monoclinic ordered GeSe1.5S0.5 (C2, No. 5) by DFT-PBE (remark: doubtful: it includes the strain energy of another functional's geometry) → energy of mixing ΔE_mix (reference states: GeSe2 and GeS2, both in space group I-42d) 1.994 meV per atom